Calculations on SnS2 on PtTe2 with r2SCAN+rVV10 with HSE06 band edges (remark: unreliable, as it has next to no gap; this method failed a lab check: barrier for holes) yield a VBO (PtTe2 relative to SnS2) of 2.69 eV.